crystal & functional & remark & electron injection barrier [eV] & hole injection barrier [eV] \\
\hline
V (110) contact to MoS$_2$ monolayer & r2SCAN+rVV10 with HSE06 band edges & the sheet didn't stay whole; this method failed a lab check: a barrier's change between two contacts, against spectra & 0.902 & 1.18 \\